HSE06 on r2SCAN geometries run on In-Ga-Zn oxide (amorphous, 2:1:2 metal atomic ratio), O atom (bonded to 1 Ga and 3 Zn at 1.87 to 2.47 Å), defect-free, melt-quenched sample 1 (remark: such values missed their lab check; a learned potential made the glass) finished: C_Q (e²qQ/h) of ¹⁷O = 2.73 MHz